Formula & Space group & Method & Calculated band gap [eV] \\
\hline
TaLu$_2$LaO$_7$ & Cmcm, No. 63 & HSE06 & 5.1 \\